crystal; space group; system; method; remark; result
(101)-oriented α-cristobalite SiO2 with a single-silanol surface concentration of 4.9 × 10¹⁴ cm⁻²; -; "C atom (in C4H13HfN2O; bonded to 3 H and N; C-N 1.47 Å; one of 3 alike) of the adsorbed product of the step O-Hf(C5H5)(NMe2)2* + H2O → O-Hf(NMe2)2(OH)* + CpH (earlier: HfCp(NMe2)3 binds at O-H and loses NMe2 as HNMe2), surface concentration Γ = 0.61 nm⁻²"; r²SCAN on r²SCAN+rVV10 geometries; the product may have lower forms; "initial-state Bader charge of C (no core hole) 0.33 e; C Bader charge (core-hole state, incl. hole charge) -0.77 e; core-hole-induced increase in the adsorbate's Bader electron count (overestimates CT) 0.10; spread of initial-state C 1s binding-energy shifts over like sites (maximum minus minimum) 0.11 eV"
magnesium and hafnium co-doped zinc blende AlN, 25 at.% Mg and 25 at.% Hf on the cation sublattice; -; zero external stress, random alloy modelled by one Al24Mg12Hf12N48 SQS; PBEsol; not checked against measurements; energy difference from the wurtzite phase, E − E_wurtzite 87.6 meV per formula unit
amorphous InGaZnO4 of low density (5.53 g/cm³); -; "In atom (neighbours O at 2.01, 2.11, 2.17, 2.19 and 2.20 Å; nearest metal In at 3.13 Å; 2.55 Å from the defect) at interstitial H (charge +1; as a hydroxyl; nearest metals In at 2.5 Å, Zn at 2.6 Å, In at 2.6 Å, Zn at 2.7 Å and Ga at 2.9 Å)"; r2SCAN; "such values missed their lab check, which had only other elements; a learned potential made the glass; includes a lasting rearrangement of the glass; the sign means little, as η is near 1"; "¹¹⁵In C_Q -328 MHz; EFG tensor asymmetry 0.90"
gaseous InMe2(NHtBu)⁺; -; doublet, cation of: (tert-butylamido)dimethylindium; ωB97X-D3(BJ); -; zero-point vibrational energy 5.690 eV
H solute occupying an interstitial site at a Σ75 (3 -4 0)/(2 -11 10) asymmetric boundary in bcc Mo, θ = 52.2°; -; MLIP stability rank 2/210 (rank 1 most stable), solute coverage 0.67 atoms/nm²; r2SCAN; not checked against measurements; segregation energy relative to the most stable bulk Mo site (negative = bound) -0.92 eV
m-hafnium dioxide; -; substitutional P on the O site (PO), threefold-coordinated O site, charge state +5, P relaxed off-site into an interstitial–vacancy-like configuration, free-carrier scattering neglected, defect concentration 1×10²⁰ cm⁻³, directionally averaged; HSE06 (partly with r²SCAN force constants) + T-matrix and Boltzmann transport; "the same calculation in r2SCAN missed its lab check on dopants that give free carriers; the host's anharmonic force constants fit less well than usual"; κ_lat at 300 K with the defects modeled as pure mass disorder 12.9 W/mK
Zr(cyclo[CCHCHCHCH]) adsorbed on Si-terminated ZrSi2(021) (axes c < a < b); -; -; rev-vdW-DF2; -; "d(Zr_ads–Si_surf), shortest 2.57 Å; nearest-neighbor distance from adsorbate Zr to surface Zr 3.17 Å; d(C_ads–Si_surf), shortest 1.89 Å; longest Zr-C bond length in the adsorbate 2.51 Å; r_max(C–C), adsorbate-internal bonds 1.45 Å"
non-crystalline Ga-Zn oxide of metal composition Ga:Zn = 2:1; -; "O atom (bonded to 3 Ga; 3.05 Å from the defect) at an O vacancy (charge 0; the missing O was bonded to 2 Ga and 1 Zn; nearest metals Ga at 1.5 Å, Ga at 1.7 Å, Zn at 2.2 Å, Ga at 3.2 Å and Ga at 3.3 Å)"; HSE06 on r²SCAN geometries; "such values missed their lab check; a learned potential made the glass"; ¹⁷O NMR quadrupolar coupling parameter C_Q 5.45 MHz
biaxially strained H-covered Si(001)-(2×1), ε = +1.5%; -; reaction H(g) + H* → H2(g) (abstraction by a radical) at a surface Si atom, in-plane supercell area 2.44 nm²; r²SCAN+rVV10; not checked against measurements; "reaction energy ΔE, separated reactants → separated products -1.18 eV; reaction energy ΔE, separated reactants → adsorbed products (before desorption) -1.20 eV; E_des of the gaseous product 0.02 eV"
clean Ge(001)-(2×1); -; reaction Al (adatom) + Ge (top layer) → Al (top layer) + Ge (adatom) (an adatom's exchange into the top layer), in-plane supercell area 2.56 nm²; r²SCAN+rVV10; -; "ZPVE correction to the activation barrier -0.01 eV; ΔE_ZPE of the reaction 0.00 eV"
gas-phase reaction between HfCl4 and atomic H yielding HfCl3 and HCl by abstraction; -; -; transition-state theory with Eckart tunneling on CCSD(T)//ωB97X-D3(BJ); "not checked against measurements; strong spin-orbit coupling is left out; its basis overbinds saddles with such heavy atoms, so the barrier is probably too low"; "log10(k_∞/cm³ molecule⁻¹ s⁻¹) at 100 °C -20.4; log10(k_∞/cm³ molecule⁻¹ s⁻¹) at 200 °C -18.1; log10(k_∞/cm³ molecule⁻¹ s⁻¹) at 300 °C -16.6; log10(k_∞/cm³ molecule⁻¹ s⁻¹) at 400 °C -15.5"
Ni-for-Cu substitution at the (101)[010] symmetric tilt grain boundary in the θ phase CuAl2; -; replacing Cu at the grain-boundary plane, solute density 1/0.92 nm⁻²; r2SCAN; "not checked against measurements; a lower structure of the clean boundary exists"; solute segregation energy, referenced to a substitutional site in bulk CuAl2 (negative values favour segregation) -0.03 eV
Ca-doped, O-deficient anatase TiO2 (1 Ca_Ti + 1 V_O in 8 f.u.); -; configuration: lowest energy found, stress: zero, space group: Cm, axes: ideal anatase with a ≤ b; LDA; "the same calculation in PBEsol on the r2SCAN+rVV10 structure missed its lab check; the anatase cell is probably only metastable"; "electronic dielectric constant along a 6.02; ε_∞ (E ∥ b) 5.37; high-frequency relative permittivity parallel to the c axis 5.58"
elementary step Al(C2H5)2Cl* → Al(C2H5)2* + Cl* at the Al/Sc-terminated (111) surface of Al3Sc; -; -; optB88-vdW//rev-vdW-DF2; "the same calculation in rev-vdW-DF2 missed its lab check; no saddle was found on the path"; "E_max(proposed path) − E(adsorbed reactant) 0.13 eV; barrier along the proposed path, relative to the gas-phase reactant -1.64 eV"
orthorhombic IrSi (iridium monosilicide); Pnma, no. 62; one O atom captured by the Si monovacancy; PBEsol on rescaled r²SCAN geometries; not checked against measurements; "log10 of the vacancy concentration per host atom required to trap 50% of the O at 100 °C -16.8; log10 of the vacancy concentration per host atom required to trap 50% of the O at 400 °C -9.4; log10 of the vacancy concentration per host atom required to trap 50% of the O at 800 °C -6.0"
slab model of the tetragonal Hf0.5Zr0.5O2 (001) surface (P42/nmc, free-standing, 5 cation layers); -; orientation given in the axes of a 3.6 × 3.6 × 5.2 Å cell, Hf planes alternating with Zr planes, both faces clean; r²SCAN+rVV10; not checked against measurements; "interlayer separation Δz between cation planes 1 and 2 (plane 1 at the surface, two-face average) 2.638 Å; interlayer separation Δz between cation planes 2 and 3 (plane 1 at the surface, two-face average) 2.619 Å"
Al(CH3)Cl2 adsorbed on Al/Ni-terminated NiAl(110); -; -; rev-vdW-DF2; this method missed its lab check on binding energies; "harmonic Gibbs free energy of adsorption at 10 Pa and 200 °C -0.23 eV; harmonic Gibbs free energy of adsorption at 10 Pa and 300 °C 0.03 eV; harmonic Gibbs free energy of adsorption at 10 Pa and 400 °C 0.29 eV"
gaseous GeFCl3; -; -; PBE0-D3(BJ); -; "distance from the central Ge to the ligand F atom 1.706 Å; distance from the central Ge to the ligand Cl atom 2.103 Å; intrinsic atomic orbital (IAO) charge of the central Ge atom 1.28 e; Q_Bader of the central Ge 2.17 e"
reaction Ir(C2H4)2(Cp)* → Ir(C2H4)(Cp)* + C2H4* on Ir(111); -; -; optB88-vdW//rev-vdW-DF2; "the same calculation in rev-vdW-DF2 missed its lab check; only an estimate, as no saddle converged"; "transition-state energy relative to the adsorbed reactant 1.15 eV; E_TS relative to the gas-phase reactant 0.03 eV"
pristine W(110); -; "reaction [C4H7O]* + MoO2Cl2 → Cl* + [C4H7O]MoO2Cl* at a full inhibitor layer of butanal (bound by butanal → C4H7O* + ½ H2; 4.0 per nm²), in-plane cell area 1.48 nm²"; rev-vdW-DF2//r²SCAN+rVV10; not checked against measurements; E(adsorbed products) − E(separated reactants) -0.99 eV
non-crystalline In-Zn oxide of metal composition In:Zn = 2:1; -; "O atom (bonded to 1 In and 3 Zn; 3.72 Å from the defect) at interstitial H (charge +1; as a hydroxyl; nearest metals Zn at 2.3 Å, In at 2.6 Å, In at 2.6 Å, Zn at 2.6 Å and In at 2.9 Å)"; HSE06 on r²SCAN geometries; "such values missed their lab check; a learned potential made the glass"; ¹⁷O NMR quadrupolar coupling parameter C_Q 2.05 MHz
a-AlOF; -; ligand transfer F* + SiCl4 → Cl* + SiFCl3, which hands Cl to a top Al atom (originally bonded to 4 F and 2 O), 1.39 nm² slab cell; transition-state theory on r²SCAN+rVV10; "this method missed its lab check on barriers; a lower path may exist; one site of one small amorphous model; the starting site has a lower form"; "lg(r/s⁻¹) per free surface site at 150 °C, starting from the gas at a pressure of 1 Torr -8.1; lg(r/s⁻¹) per free surface site at 250 °C, starting from the gas at a pressure of 1 Torr -6.4; lg(r/s⁻¹) per free surface site at 350 °C, starting from the gas at a pressure of 1 Torr -5.3; log10 of the surface reaction rate constant in s⁻¹ at 150 °C, from the adsorbed state -2.7; log10 of the surface reaction rate constant in s⁻¹ at 250 °C, from the adsorbed state 0.0; log10 of the surface reaction rate constant in s⁻¹ at 350 °C, from the adsorbed state 1.8"
gas-phase reaction RuCp2 + Si(OH)(NH2)3 → Ru(OSi(NH2)3)Cp + CpH; -; "second reactant: a molecular model of a silanol on nitride; surface modeled: silicon nitride"; ωB97M-V//ωB97X-D3(BJ); another of the model's groups binds in the highest saddle, which may lie too low; "Eckart tunnelling factor κ at 100 °C for the highest TS 1; Eckart tunnelling factor κ at 200 °C for the highest TS 1; Eckart tunnelling factor κ at 300 °C for the highest TS 1; Eckart tunnelling factor κ at 400 °C for the highest TS 1"
reaction Ru(cymene)(tmm)(g) + 19 O2(g) → Ru(s) + 14 CO2(g) + 10 H2O(g); -; cymene: p-cymene, tmm: trimethylenemethane; CCSD(T) with measured sublimation enthalpies; -; ΔH(298 K) of reaction -84.39 eV